DFT results

| Crystal | Symmetry | Case | Theory | Remark | Result |
|---|---|---|---|---|---|
| CaRuRhC2 | I-4m2 | - | PBEsol | - | density of states within about 0.2 eV of the Fermi energy 0.349 states/eV per atom; modulus of rigidity (Hill average) 53.24 GPa; E_Hill 139.8 GPa; stiffness matrix element C11 309.3 GPa; stiffness matrix element C12 165.1 GPa; stiffness matrix element C13 43.03 GPa |
| Mn2FePtNi2 | P4mm | (110) surface, 3.8 Å film | HSE06 | doubtful: the run may have ended in a false, metastable or unconverged electronic or spin state | density of states within about 0.2 eV of the Fermi energy 0.163 states/eV per atom; spin polarization P close to the Fermi level 1.19 %; largest local magnetic moment (spin contribution) 4.382 Bohr magnetons |
| BiMg5 | R32, rhombohedral | - | HSE06 | - | density of states within about 0.2 eV of the Fermi energy 0.425 states/eV per atom |
| N4NbZr3 | R-3m, rhombohedral | - | optB88-vdW | - | density of states within about 0.2 eV of the Fermi energy 0.375 states/eV per atom |
| Ti2WCu4Al | P21/m | (010) surface, 8.4 Å film | PBEsol | - | density of states within about 0.2 eV of the Fermi energy 0.713 states/eV per atom |
| Nb8Pd | - | (001) slab, ~14 Å slab cut parallel to the {110} planes of the cubic parent structure | LDA | - | density of states within about 0.2 eV of the Fermi energy 1.105 states/eV per atom |
| gamma-As2Rh2Sr | - | - | HSE06 | - | density of states within about 0.2 eV of the Fermi energy 0.405 states/eV per atom |
| Ti8Ta6Al | R-3 | (0001) surface, 11.2 Å film | SG4 | - | density of states within about 0.2 eV of the Fermi energy 1.474 states/eV per atom |
| SnMoSe4 | Cm | sheet, 1 layer | HSE06 | - | density of states within about 0.2 eV of the Fermi energy 0.232 states/eV per atom |
| Al3Pt4Zn | I4/mmm, tetragonal | (100) facet, thickness t = 8.0 Å | r2SCAN+SOC | doubtful | density of states within about 0.2 eV of the Fermi energy 0.256 states/eV per atom |
| Co6Ga5Ge | Cmmm, orthorhombic | (010) facet, thickness t = 6.0 Å | HSE03 | - | density of states within about 0.2 eV of the Fermi energy 0.290 states/eV per atom; spin polarization P close to the Fermi level -40.90 %; largest local magnetic moment (spin contribution) 1.734 Bohr magnetons |
| V4ZnC2S | P-6m2 | (11-20) surface, 6.0 Å film | r2SCAN+D3(BJ)-ATM | - | density of states within about 0.2 eV of the Fermi energy 0.769 states/eV per atom |
| Ca2Si2SrZn2 | R-3m, rhombohedral | (11-20) facet, thickness t = 8.3 Å | HSE06 | - | density of states within about 0.2 eV of the Fermi energy 0.355 states/eV per atom |
| SiTeV | P4/nmm, tetragonal | - | rVV10 | - | density of states within about 0.2 eV of the Fermi energy 0.715 states/eV per atom; modulus of rigidity (Hill average) 30.51 GPa; E_Hill 77.90 GPa; stiffness matrix element C11 178.5 GPa; stiffness matrix element C12 50.84 GPa; stiffness matrix element C13 23.58 GPa |
| Ni6Ti7 | R-3m, rhombohedral | (10-11) facet, thickness t = 8.2 Å | r2SCAN | - | density of states within about 0.2 eV of the Fermi energy 1.323 states/eV per atom |
| RhZn8 | I4/mmm, tetragonal | - | vdW-DF-cx | - | density of states within about 0.2 eV of the Fermi energy 0.259 states/eV per atom |